DFT results

Zn8Sn15GeO40 in Cm was studied in r2SCANh, where its calculated Eg (with SOC) equals 2.61 eV, its density equals 6.13 g cm⁻³ and its formation energy with respect to competing phases equals 96 meV/atom.